{"compound": "P42/mnm SnO2 with [Se_Sn] = 1.1×10²¹ cm⁻³ (4.17% of Sn sites)", "system": "periodic dopants in charge state q = 0, undoped lattice parameters from r2SCAN, w/o SOC", "method": "LAK on r²SCAN geometries", "remark": "not checked against measurements", "Ē(Se p, CB) − E_VBM [eV]": 4.70, "bottom of the Se p level in the conduction band (above the valence band edge) [eV]": 4.56, "E_top of the Se p conduction-band level, E − E_VBM [eV]": 5.06, "electron occupancy of the resonant Se p level in the conduction band [%]": 0.0, "share on Se of the Se p level in the conduction band [%]": 39}